Compound & Symmetry & System & Functional & Result & experiment \\
\hline
alpha-magnesium hydride & - & - & DFT (LDA) & single-crystal elastic constant C33 140.4 GPa; single-crystal elastic constant C44 38.33 GPa; Hill-averaged Poisson ratio 0.246; polycrystalline longitudinal sound velocity 8.174 km s⁻¹; isotropic aggregate V$_{S}$ 4.743 km s⁻¹; θ$_{D}$ from elastic constants 734.2 K & - \\
ThHg$_{2}$ & P6$_{3}$/mmc & - & DFT-PBEsol & single-crystal elastic constant C33 105.0 GPa; single-crystal elastic constant C44 47.21 GPa; Hill-averaged Poisson ratio 0.316; polycrystalline longitudinal sound velocity 3.175 km s⁻¹; isotropic aggregate V$_{S}$ 1.647 km s⁻¹; θ$_{D}$ from elastic constants 187.9 K & - \\
LaMg$_{2}$Al$_{3}$ & P6/mmm & lattice fixed to that of LaPd$_{2}$Al$_{3}$ & DFT-PBEsol & single-crystal elastic constant C33 226.7 GPa; single-crystal elastic constant C44 76.72 GPa; Hill-averaged Poisson ratio 0.247; polycrystalline longitudinal sound velocity 7.032 km s⁻¹; isotropic aggregate V$_{S}$ 4.075 km s⁻¹; θ$_{D}$ from elastic constants 511.8 K & - \\
CaBaSn$_{2}$O$_{6}$ & P4/mmm & - & DFT-PBE & single-crystal elastic constant C33 267.5 GPa; single-crystal elastic constant C44 70.04 GPa; Hill-averaged Poisson ratio 0.257; polycrystalline longitudinal sound velocity 6.410 km s⁻¹; isotropic aggregate V$_{S}$ 3.664 km s⁻¹; θ$_{D}$ from elastic constants 502.3 K & - \\
Mg3S2Se & I-4m2 & - & DFT-PBEsol & single-crystal elastic constant C33 65.09 GPa; single-crystal elastic constant C44 25.31 GPa; Hill-averaged Poisson ratio 0.358; polycrystalline longitudinal sound velocity 5.517 km s⁻¹; isotropic aggregate V$_{S}$ 2.591 km s⁻¹; θ$_{D}$ from elastic constants 302.3 K & - \\
MgZnTe$_{2}$ & R3m & - & DFT-PBEsol & single-crystal elastic constant C33 75.57 GPa; single-crystal elastic constant C44 13.03 GPa & - \\
ReSSe & P6$_{3}$mc & - & PBE+D3(BJ) & single-crystal elastic constant C33 66.79 GPa; single-crystal elastic constant C44 20.41 GPa & - \\
β-cadmium indium selenide & I$\bar{4}$ & - & DFT-PBEsol & single-crystal elastic constant C33 42.94 GPa; single-crystal elastic constant C44 22.81 GPa; Hill-averaged Poisson ratio 0.274; polycrystalline longitudinal sound velocity 2.998 km s⁻¹; isotropic aggregate V$_{S}$ 1.672 km s⁻¹; θ$_{D}$ from elastic constants 182.1 K & - \\
Mo4SeTe7 & P3m1 & - & rVV10 & single-crystal elastic constant C33 50.79 GPa; single-crystal elastic constant C44 15.77 GPa; Hill-averaged Poisson ratio 0.232; directionally averaged hole effective mass (harmonic mean) 1.394 m_0 & - \\
hexagonal close-packed lead & - & - & DFT-r2SCAN & single-crystal elastic constant C33 53.74 GPa; single-crystal elastic constant C44 5.53 GPa; Hill-averaged Poisson ratio 0.408; polycrystalline longitudinal sound velocity 2.218 km s⁻¹; isotropic aggregate V$_{S}$ 0.876 km s⁻¹; θ$_{D}$ from elastic constants 94.09 K & Pb (Fm-3m): Poisson's ratio 0.43 (approximate), longitudinal speed of sound 2160 m/s (298 K, annealed), transverse speed of sound 0.69 km/s (298 K), Debye temperature 85 K (calorimetric, Debye fit near T = 0.3 theta) \\
calcite-type indium borate & R$\bar{3}$c & - & DFT-PBE & single-crystal elastic constant C33 173.8 GPa; single-crystal elastic constant C44 61.33 GPa; Hill-averaged Poisson ratio 0.303; polycrystalline longitudinal sound velocity 6.718 km s⁻¹; isotropic aggregate V$_{S}$ 3.571 km s⁻¹; θ$_{D}$ from elastic constants 536.1 K & - \\
SnSi5 & P3m1 & on the lattice of GeSi5 & DFT-r2SCAN & single-crystal elastic constant C33 222.6 GPa; single-crystal elastic constant C44 51.20 GPa; Hill-averaged Poisson ratio 0.294; polycrystalline longitudinal sound velocity 7.381 km s⁻¹; isotropic aggregate V$_{S}$ 3.988 km s⁻¹; θ$_{D}$ from elastic constants 484.2 K & - \\
Ge$_{7}$Si$_{3}$ & R3m & - & GFN1-xTB (tight binding) & single-crystal elastic constant C33 132.9 GPa; single-crystal elastic constant C44 33.61 GPa & - \\
CdZnS$_{2}$ & P$\bar{4}$m2 & lattice fixed to that of CdZnSe$_{2}$ & DFT-PBEsol & single-crystal elastic constant C33 59.31 GPa; single-crystal elastic constant C44 31.68 GPa; Hill-averaged Poisson ratio 0.214; polycrystalline longitudinal sound velocity 4.106 km s⁻¹; isotropic aggregate V$_{S}$ 2.477 km s⁻¹; θ$_{D}$ from elastic constants 278.7 K & - \\
Ti$_{4}$S$_{2}$Se$_{3}$Te$_{3}$ & P3m1 & - & PBE+D3(BJ) & single-crystal elastic constant C33 45.02 GPa; single-crystal elastic constant C44 6.67 GPa; Hill-averaged Poisson ratio 0.373 & - \\
K2RuMoO6 & P4/mmm, No. 123 & - & DFT-PBE & single-crystal elastic constant C33 338.5 GPa; single-crystal elastic constant C44 92.14 GPa; Hill-averaged Poisson ratio 0.242; polycrystalline longitudinal sound velocity 7.850 km s⁻¹; isotropic aggregate V$_{S}$ 4.580 km s⁻¹; θ$_{D}$ from elastic constants 657.8 K & - \\
HfTeF$_{2}$ & P4/mmm & - & TPSS & single-crystal elastic constant C33 255.5 GPa; single-crystal elastic constant C44 22.03 GPa; Hill-averaged Poisson ratio 0.295; polycrystalline longitudinal sound velocity 4.760 km s⁻¹; isotropic aggregate V$_{S}$ 2.568 km s⁻¹; θ$_{D}$ from elastic constants 297.3 K & - \\
Sr$_{2}$TiNbO$_{6}$ & P4/mmm & - & DFT-PBEsol & single-crystal elastic constant C33 360.2 GPa; single-crystal elastic constant C44 87.18 GPa; Hill-averaged Poisson ratio 0.264; polycrystalline longitudinal sound velocity 7.687 km s⁻¹; isotropic aggregate V$_{S}$ 4.355 km s⁻¹; θ$_{D}$ from elastic constants 622.3 K & - \\
InGaAlN$_{3}$ & P3m1 & - & DFT-PBEsol & single-crystal elastic constant C33 360.4 GPa; single-crystal elastic constant C44 66.85 GPa; Hill-averaged Poisson ratio 0.289; Vickers hardness (empirical model) 12.44 GPa; polycrystalline longitudinal sound velocity 7.002 km s⁻¹; isotropic aggregate V$_{S}$ 3.811 km s⁻¹ & - \\
TaNbSe$_{8}$ & P422 & - & DFT-PBEsol & single-crystal elastic constant C33 136.6 GPa; single-crystal elastic constant C44 26.78 GPa & - \\
ThAu2 & P6/mmm & at 3 GPa & DFT-PBEsol & single-crystal elastic constant C33 140.3 GPa; single-crystal elastic constant C44 41.07 GPa; Hill-averaged Poisson ratio 0.346; polycrystalline longitudinal sound velocity 3.509 km s⁻¹; isotropic aggregate V$_{S}$ 1.704 km s⁻¹; θ$_{D}$ from elastic constants 205.5 K & - \\
Rb$_{2}$PdC$_{2}$ & P$\bar{3}$m1 & - & DFT-r2SCAN & single-crystal elastic constant C33 232.7 GPa; single-crystal elastic constant C44 5.00 GPa; Hill-averaged Poisson ratio 0.318 & - \\
aphthitalite (K$_{3}$NaS$_{2}$O$_{8}$) & - & - & DFT-r2SCAN & single-crystal elastic constant C33 84.07 GPa; single-crystal elastic constant C44 19.60 GPa; Hill-averaged Poisson ratio 0.245; polycrystalline longitudinal sound velocity 5.049 km s⁻¹; isotropic aggregate V$_{S}$ 2.932 km s⁻¹; θ$_{D}$ from elastic constants 397.7 K & - \\
Tl$_{2}$ClBr & R$\bar{3}$m & - & DFT-PBEsol & single-crystal elastic constant C33 25.89 GPa; single-crystal elastic constant C44 14.82 GPa; Hill-averaged Poisson ratio 0.349; polycrystalline longitudinal sound velocity 2.220 km s⁻¹; isotropic aggregate V$_{S}$ 1.069 km s⁻¹; θ$_{D}$ from elastic constants 111.1 K & - \\